Simulation summary

Calculations on hexagonal Pt5Ag (P-62m, No. 189) with GGA-PBEsol yield a volume of 15 Å³ per atom.

Calculations on Eu2O2Se (P-3m1) (+3% uniaxial strain along [11-20]) with PET-OMat-S (machine-learned potential) yield a volume of 20 Å³ per atom.